First-principles data

Calculations on an In atom (bonded to 5 O; 3.89 Å from the defect) at an O vacancy holding two H (charge +2; as one H on metal and a hydroxyl; the missing O was bonded to 1 Ga and 3 Zn; nearest metals Zn at 1.8 Å, Zn at 1.9 Å, Zn at 2.7 Å, Ga at 3.1 Å and In at 3.4 Å) in non-crystalline InGaZnO4 with HSE06 on r2SCAN geometries (remark: such values missed their lab check, which had only other elements; a learned potential made the glass) yield a quadrupole coupling C_Q of ¹¹⁵In of 265 MHz.